When LaNiP in P6₃/mmc, No. 194 is calculated with r2SCAN, the number of electrons in occupied 5d states per La atom is 2.2, the number of electrons in occupied 4f states per La atom is 0.2, the centre of gravity of the occupied La 4f states with respect to the Fermi energy is -1.97 eV, the number of electrons in occupied 3d states per Ni atom is 8.9, the centre of gravity of the occupied Ni 3d states with respect to the Fermi energy is -1.89 eV and the number of electrons in occupied 3p states per P atom is 3.9.
When HoScO2Se in P21/m is calculated with r2SCAN, the number of electrons in occupied 4p states per Se atom is 4.9 and the barycentre of the filled part of the Se 4p band referenced to the valence band edge E_v is -1.58 eV.
When Co2Ti3W(PO4)6 in R3 is calculated with r²SCAN+U, the number of electrons in occupied 3d states per Co atom is 7.2, the barycentre of the filled part of the Co 3d band referenced to the valence band edge E_v is -4.52 eV, the number of electrons in occupied 3d states per Ti atom is 1.9, the barycentre of the filled part of the Ti 3d band referenced to the valence band edge E_v is -5.61 eV, the number of electrons in occupied 5d states per W atom is 3.9 and the barycentre of the filled part of the W 5d band referenced to the valence band edge E_v is -3.11 eV.
We ran r²SCAN+rVV10 on C₁₆H₁₇BrClNO₂ in P1̄, No. 2 and found that its number of electrons in occupied 2p states per N atom is 3.2, its barycentre of the filled part of the N 2p band referenced to the valence band edge E_v is -4.40 eV, its number of electrons in occupied 4p states per Br atom is 5.0, its barycentre of the filled part of the Br 4p band referenced to the valence band edge E_v is -2.12 eV, its number of electrons in occupied 3p states per Cl atom is 5.1 and its barycentre of the filled part of the Cl 3p band referenced to the valence band edge E_v is -2.28 eV.
When Y₂CoGe in Amm2, No. 38 is calculated with r2SCAN, the number of electrons in occupied 4p states per Ge atom is 3.3 and the centre of gravity of the occupied Ge 4p states with respect to the Fermi energy is -2.17 eV.
When NaEuPd4 in F-43m is calculated with r2SCAN, the number of electrons in occupied 5d states per Eu atom is 1.6, the centre of gravity of the occupied Eu 5d states with respect to the Fermi energy is -2.47 eV, the number of electrons in occupied 4f states per Eu atom is 6.7, the centre of gravity of the occupied Eu 4f states with respect to the Fermi energy is -0.23 eV, the number of electrons in occupied 4d states per Pd atom is 9.3 and the centre of gravity of the occupied Pd 4d states with respect to the Fermi energy is -2.56 eV.
When B2 potassium fluoride is calculated with r2SCAN, the number of electrons in occupied 3p states per K atom is 6.0, the barycentre of the filled part of the K 3p band referenced to the valence band edge E_v is -10.30 eV, the number of electrons in occupied 2p states per F atom is 5.9 and the barycentre of the filled part of the F 2p band referenced to the valence band edge E_v is -0.50 eV.
When Sm₃AuO₆ in P1̄, No. 2 is calculated with r2SCAN, the number of electrons in occupied 5d states per Sm atom is 1.2, the barycentre of the filled part of the Sm 5d band referenced to the valence band edge E_v is -2.46 eV, the number of electrons in occupied 5d states per Au atom is 8.8, the barycentre of the filled part of the Au 5d band referenced to the valence band edge E_v is -3.86 eV, the number of electrons in occupied 2p states per O atom is 4.9 and the barycentre of the filled part of the O 2p band referenced to the valence band edge E_v is -1.96 eV.
We ran r2SCAN on LaBi₂O₄Te in P4/mmm, No. 123 and found that its number of electrons in occupied 5d states per La atom is 1.1, its centre of gravity of the occupied La 5d states with respect to the Fermi energy is -3.51 eV, its number of electrons in occupied 4f states per La atom is 0.2, its centre of gravity of the occupied La 4f states with respect to the Fermi energy is -2.29 eV, its number of electrons in occupied 6s states per Bi atom is 1.7 and its centre of gravity of the occupied Bi 6s states with respect to the Fermi energy is -9.13 eV.
We ran r²SCAN+rVV10 on La5BiSb4 in R-3m and found that its number of electrons in occupied 5d states per La atom is 1.9, its number of electrons in occupied 4f states per La atom is 0.2, its centre of gravity of the occupied La 4f states with respect to the Fermi energy is -1.14 eV, its number of electrons in occupied 6s states per Bi atom is 1.6, its centre of gravity of the occupied Bi 6s states with respect to the Fermi energy is -10.08 eV and its number of electrons in occupied 6p states per Bi atom is 3.7.
When Ag5Au in Cmmm is calculated with r2SCAN, the number of electrons in occupied 4d states per Ag atom is 9.9, the centre of gravity of the occupied Ag 4d states with respect to the Fermi energy is -4.73 eV, the number of electrons in occupied 5d states per Au atom is 9.8 and the centre of gravity of the occupied Au 5d states with respect to the Fermi energy is -4.32 eV.
We ran r2SCAN on Y₅In₂Si₂ in Cmce, No. 64 and found that its number of electrons in occupied 3p states per Si atom is 3.1 and its centre of gravity of the occupied Si 3p states with respect to the Fermi energy is -2.37 eV.
We ran r²SCAN+U on Dy₂Cu(SO₄)₂(TeO₃)₂ in P1̄, No. 2 and found that its number of electrons in occupied 5d states per Dy atom is 1.1, its barycentre of the filled part of the Dy 5d band referenced to the valence band edge E_v is -3.61 eV, its number of electrons in occupied 3d states per Cu atom is 9.2, its barycentre of the filled part of the Cu 3d band referenced to the valence band edge E_v is -2.90 eV, its number of electrons in occupied 5s states per Te atom is 1.4 and its barycentre of the filled part of the Te 5s band referenced to the valence band edge E_v is -7.82 eV.
We ran r2SCAN on SrCu2Zn10 in Fmmm and found that its number of electrons in occupied 3d states per Cu atom is 9.8, its centre of gravity of the occupied Cu 3d states with respect to the Fermi energy is -3.31 eV, its number of electrons in occupied 3d states per Zn atom is 10 and its centre of gravity of the occupied Zn 3d states with respect to the Fermi energy is -7.61 eV.
We ran r²SCAN+rVV10 on CsBaVTe₄ in P2₁/m, No. 11 and found that its number of electrons in occupied 5s states per Te atom is 1.8, its barycentre of the filled part of the Te 5s band referenced to the valence band edge E_v is -10.56 eV, its number of electrons in occupied 5p states per Te atom is 4.7 and its barycentre of the filled part of the Te 5p band referenced to the valence band edge E_v is -2.05 eV.
When La₄Bi₂N in I4/mmm, No. 139 is calculated with r²SCAN+rVV10, the number of electrons in occupied 6p states per Bi atom is 3.7, the centre of gravity of the occupied Bi 6p states with respect to the Fermi energy is -2.61 eV, the number of electrons in occupied 2p states per N atom is 3.9 and the centre of gravity of the occupied N 2p states with respect to the Fermi energy is -3.19 eV.
When Sc₂Au₃In in P3̄m1, No. 164 is calculated with r2SCAN, the number of electrons in occupied 5p states per In atom is 2.7 and the centre of gravity of the occupied In 5p states with respect to the Fermi energy is -3.33 eV.
When PrPd₃S₄ in Pm3̄n, No. 223 is calculated with r2SCAN, the number of electrons in occupied 5d states per Pr atom is 1.9, the number of electrons in occupied 4d states per Pd atom is 9.0, the centre of gravity of the occupied Pd 4d states with respect to the Fermi energy is -3.15 eV, the number of electrons in occupied 3p states per S atom is 4.5 and the centre of gravity of the occupied S 3p states with respect to the Fermi energy is -4.23 eV.
When Hf₂(PO₄)₂(SeO₄) in Cc, No. 9 is calculated with r2SCAN, the number of electrons in occupied 5d states per Hf atom is 1.7, the barycentre of the filled part of the Hf 5d band referenced to the valence band edge E_v is -4.06 eV, the number of electrons in occupied 3p states per P atom is 1.0, the barycentre of the filled part of the P 3p band referenced to the valence band edge E_v is -4.94 eV, the number of electrons in occupied 4p states per Se atom is 1.3 and the barycentre of the filled part of the Se 4p band referenced to the valence band edge E_v is -6.61 eV.
We ran r²SCAN+rVV10 on Y₃BiTe₂ in Immm, No. 71 and found that its number of electrons in occupied 4d states per Y atom is 2.2, its number of electrons in occupied 6s states per Bi atom is 1.6, its centre of gravity of the occupied Bi 6s states with respect to the Fermi energy is -11.68 eV, its number of electrons in occupied 6p states per Bi atom is 3.9, its centre of gravity of the occupied Bi 6p states with respect to the Fermi energy is -3.06 eV and its number of electrons in occupied 5s states per Te atom is 1.6.
When Cu10Mn2Fe3Sn5S20 in I222 is calculated with r2SCAN, the number of electrons in occupied 3d states per Cu atom is 9.7, the barycentre of the filled part of the Cu 3d band referenced to the valence band edge E_v is -1.92 eV, the number of electrons in occupied 3d states per Mn atom is 5.3, the barycentre of the filled part of the Mn 3d band referenced to the valence band edge E_v is -3.17 eV, the number of electrons in occupied 3d states per Fe atom is 6.4 and the barycentre of the filled part of the Fe 3d band referenced to the valence band edge E_v is -3.06 eV.
We ran r2SCAN on ErPtGa in Pnma, No. 62 and found that its number of electrons in occupied 5d states per Er atom is 2.1, its centre of gravity of the occupied Er 5d states with respect to the Fermi energy is -2.97 eV, its number of electrons in occupied 5d states per Pt atom is 8.9, its centre of gravity of the occupied Pt 5d states with respect to the Fermi energy is -3.77 eV, its number of electrons in occupied 4s states per Ga atom is 1.2 and its centre of gravity of the occupied Ga 4s states with respect to the Fermi energy is -6.92 eV.
When EuInN in P4/nmm, No. 129 is calculated with r2SCAN, the number of electrons in occupied 5p states per In atom is 1.6, the centre of gravity of the occupied In 5p states with respect to the Fermi energy is -3.44 eV, the number of electrons in occupied 2p states per N atom is 4.0 and the centre of gravity of the occupied N 2p states with respect to the Fermi energy is -2.79 eV.
When BaSr2PbO5 in Immm is calculated with r2SCAN, the number of electrons in occupied 5p states per Ba atom is 5.9, the barycentre of the filled part of the Ba 5p band referenced to the valence band edge E_v is -11.62 eV, the number of electrons in occupied 6s states per Pb atom is 0.9, the barycentre of the filled part of the Pb 6s band referenced to the valence band edge E_v is -6.86 eV, the number of electrons in occupied 6p states per Pb atom is 0.9 and the barycentre of the filled part of the Pb 6p band referenced to the valence band edge E_v is -3.02 eV.